decomposition of CoH(PF$_{3}$)$_{4}$* to CoH(PF$_{3}$)$_{3}$* + PF$_{3}$* on PF$_{3}$-covered Co/Si-terminated CoSi(100) at 2.6 PF$_{3}$/nm², 1.56 nm² cell | optB88-vdW//rev-vdW-DF2 (remark: the same calculation in rev-vdW-DF2 missed its lab check on clean surfaces' barriers; an earlier saddle may be higher) | activation barrier from the adsorbed reactant 0.03 eV
Si0.5Ge0.5(100)-(2×1), with one H on each dimer atom, etch step (*GeH)(*Si)2SiH + Cl2(g) → (*Si)2SiHCl + *GeHCl (Cl2 breaking the Si-Ge dimer bond), at the Si that starts bonded to H at 1.49, Si at 2.35, Si at 2.36 and Ge at 2.46 Å, whose 2.46 Å bond breaks, 1.22 nm² cell | r2SCAN+rVV10 (remark: its k-points omit Γ, so the gap may be too wide; one random arrangement of the alloy) | highest occupied level of the slab (before the step, relative to vacuum) -5.06 eV | lowest unoccupied level of the slab (before the step, relative to vacuum) -3.38 eV
bare (0001)-oriented ruthenium surface, ordered monolayer of the carboxylic acid C12H22O2 (R-COOH → RCOO* + ½ H2, R = undec-10-enyl) | r2SCAN+rVV10 on rev-vdW-DF2 geometries (remark: this kind of calculation missed its lab check) | packing density with the lowest energy per molecule (out of 3.97, 4.54 and 5.29) 4.54 molecules/nm²
interstitial O in a non-crystalline In-Ga-Zn mixed oxide (In:Ga:Zn = 1:1:2 by moles of metal), at a site where it rests at charge 0 as a peroxide ion, with O bonded to Ga at 1.93 Å, Zn at 2.04 Å, and O bonded to Ga at 1.89 Å, Zn at 1.97 Å, Fermi level at the conduction band minimum, against ½O2 | HSE06 (relaxed in HSE06) (remark: a learned potential made the glass; not checked against measurements, and a related check on crystals missed; one site in one model) | formation energy (charge -1) -0.17 eV | formation energy (charge -2) -1.76 eV
non-crystalline In–Ga–Zn oxide with [In]:[Ga]:[Zn] = 1:3:2, O atom (neighbours Zn at 1.89 Å (which has 4 O), Ga at 1.90 Å (5 O), Ga at 1.99 Å (3 O); 3.13 Å from the defect) at an O vacancy holding one H (charge -1; as H on metal; the missing O was bonded to 2 Ga and 1 Zn; nearest metals Ga at 1.5 Å, Ga at 1.6 Å, Zn at 2.0 Å, Ga at 3.5 Å and Zn at 3.5 Å) | DFT (r2SCAN) (remark: not checked against measurements; a learned potential made the glass; metals trap two of the electrons, and in HSE06 such forms are almost never as stable as charge +1; without the cell's charged background, about 0.2 eV higher per unit of positive charge; with the core hole its sign may differ) | initial-state O 1s binding-energy shift (relative to its element's mean in the defect-free film) -0.60 eV | initial-state O 1s binding-energy shift (relative to the same atom without the defect) -0.57 eV
clean hexagonal La$_{2}$O$_{3}$(0001), surface O atom (bonded to O and 4 La; 2.2 Å below the adsorbate-free surface's top heavy atom) beside reacted F2 (split into 2 × F (on La)), coverage 0.83 per nm² | r2SCAN on r2SCAN+rVV10 geometries (remark: other products may be lower) | Bader charge of O (ground state) -0.77 e
ordered Hf$_{0.5}$Zr$_{0.5}$O$_{2}$ (Pc), H$_{i}$–W$_{Hf}$ complex, polar orthorhombic phase, Hf and Zr in alternate (001) planes, charge 0, C1 symmetry, local vibrational mode: the highest of 3, mainly a stretch of W-H | PBEsol at r2SCAN's lattice | harmonic wavenumber 1941 cm-1
AlN (aluminum nitride) (P6$_{3}$mc), Ga substituting for Al at an undissociated basal screw dislocation, Burgers vector 1/3⟨11-20⟩, line along ⟨11-20⟩, core structure: shuffle set, in the middle of a six-membered ring, one defect per 12.4 Å of line | HSE06 on r2SCAN geometries (remark: not checked against measurements) | most stable charge state (at the core, Fermi level at mid-gap) 0.00 e | most stable charge state (in the bulk, Fermi level at mid-gap) 0.00 e | transition level above the bulk valence band (0/-2, at the core) 4.70 eV